DFT results

Calculations on MnP-type FeAs [Pnma, #62] (+3% biaxial strain parallel to (001)) with PBEsol yield a longest distance from Fe to its first shell of neighbours of 2.449 Å and a strain normal to the (001) plane of -2.275 %.
Calculations on FeCoAs$_2$ [Pmn2$_1$, #31] with PBEsol yield a longest distance from Fe to its first shell of neighbours of 2.884 Å.
With PBEsol, we obtain for MnFeCoNi [Pmm2, #25] (under uniaxial strain of +0.8% in the [100] direction) a longest distance from Fe to its first shell of neighbours of 2.510 Å and a mean transverse strain of -0.167 %.
Calculations on beta-FeB with PBE yield a longest distance from Fe to its first shell of neighbours of 2.152 Å.
Calculations on FeSbAs [Pmn21] (-1% biaxial strain in the (001) plane) with PBE yield a longest distance from Fe to its first shell of neighbours of 2.570 Å and a strain normal to the (001) plane of 0.344 %.
Calculations on NiFe [C2/m] (-1.5% uniaxial strain along [010]) with PBE yield a longest distance from Fe to its first shell of neighbours of 2.558 Å and a mean transverse strain of 0.409 %.
Calculations on Mn$_3$Fe$_5$ [Cmm2, #35] with PBEsol yield a longest distance from Fe to its first shell of neighbours of 2.433 Å.
With PBE, we obtain for Fe$_3$CoNi$_8$ [P2/m, #10] (under uniaxial strain of +0.75% in the [001] direction) a longest distance from Fe to its first shell of neighbours of 2.541 Å and a mean transverse strain of -0.243 %.
Calculations on MnFeNiO$_4$ [Imma, #74] with PBEsol yield a longest distance from Fe to its first shell of neighbours of 1.900 Å.
Calculations on FePt$_2$Ni$_9$ [Cmmm, #65] (+4.5% biaxial strain parallel to (001)) with PBE yield a longest distance from Fe to its first shell of neighbours of 2.680 Å and a strain normal to the (001) plane of -5.811 %.
With PBE, we obtain for monoclinic RuFeTe₂Se₂ [P2/m] ((100)-plane biaxial strain: +1.5%) (remark: doubtful) a longest distance from Fe to its first shell of neighbours of 2.544 Å and a strain normal to the (100) plane of -1.072 %.
With PBE, we obtain for Cu$_2$FeSnS$_4$ [Fmm2, #42] (-1.5% biaxial strain parallel to (001)) a longest distance from Fe to its first shell of neighbours of 2.281 Å and a strain normal to the (001) plane of 1.901 %.
Calculations on FeCo$_2$Sn$_3$ [Cmmm, #65] (under uniaxial strain of -1% in the [100] direction) with PBEsol yield a longest distance from Fe to its first shell of neighbours of 2.600 Å and a mean transverse strain of 0.264 %.
With r²SCAN, we obtain for NaFeSn2O6 [C2/c] (+0.8% biaxial strain in the (001) plane) (remark: not the ground state) a longest distance from Fe to its first shell of neighbours of 2.069 Å and a strain normal to the (001) plane of -0.927 %.
With PBE, we obtain for FePtNi$_2$ [Pmm2, #25] (-4.5% biaxial strain parallel to (001)) a longest distance from Fe to its first shell of neighbours of 2.737 Å and a strain normal to the (001) plane of 5.124 %.
With PBE, we obtain for CuPt$_2$FeO$_4$ [C2/m, #12] (+1.5% biaxial strain parallel to (010)) a longest distance from Fe to its first shell of neighbours of 1.967 Å and a strain normal to the (010) plane of -1.107 %.
With PBEsol, we obtain for Mn$_2$FeCo [Immm, #71] (+0.8% biaxial strain parallel to (001)) a longest distance from Fe to its first shell of neighbours of 2.418 Å and a strain normal to the (001) plane of -0.549 %.
With PBEsol, we obtain for FeCoPtNi [Pmmm] (+2% biaxial strain in the (001) plane) a longest distance from Fe to its first shell of neighbours of 2.599 Å and a strain normal to the (001) plane of -2.005 %.
With PBEsol, we obtain for Fe$_2$PtNi [Cmmm, #65] (-1.5% biaxial strain parallel to (010)) a longest distance from Fe to its first shell of neighbours of 2.584 Å and a strain normal to the (010) plane of 1.438 %.
With PBE, we obtain for FeCo9 [Amm2] (-3% uniaxial strain along [010]) a longest distance from Fe to its first shell of neighbours of 2.538 Å and a mean transverse strain of 0.957 %.
Calculations on FeOsBi$_2$I$_2$ [P2/m, #10] (+1.5% biaxial strain parallel to (100)) with PBEsol yield a longest distance from Fe to its first shell of neighbours of 2.701 Å and a strain normal to the (100) plane of -1.249 %.
With PBEsol, we obtain for Mn$_3$Fe$_3$Ga$_2$ [C2/m, #12] (+0.8% biaxial strain parallel to (010)) a longest distance from Fe to its first shell of neighbours of 2.608 Å and a strain normal to the (010) plane of -1.271 %.
With r²SCAN, we obtain for Fe3NiB2 [Cmcm] (-2% biaxial strain in the (001) plane) a longest distance from Fe to its first shell of neighbours of 2.719 Å and a strain normal to the (001) plane of 1.774 %.
With PBEsol, we obtain for FeCoB2 [Pmc21] (-3.6% biaxial strain in the (001) plane) a longest distance from Fe to its first shell of neighbours of 2.152 Å and a strain normal to the (001) plane of 4.477 %.
With PBEsol, we obtain for Fe$_2$PtPdNi$_4$ [Amm2, #38] (under uniaxial strain of -1% in the [001] direction) a longest distance from Fe to its first shell of neighbours of 2.663 Å and a mean transverse strain of 0.380 %.
Calculations on Fe2CoPd2Ni [Amm2] (+1.5% uniaxial strain along [010]) with PBE yield a longest distance from Fe to its first shell of neighbours of 2.698 Å and a mean transverse strain of -0.572 %.
Calculations on berthierite (FeSb$_2$S$_4$) (8 GPa) with r²SCAN yield a longest distance from Fe to its first shell of neighbours of 2.340 Å and a change in volume of -11.69 %.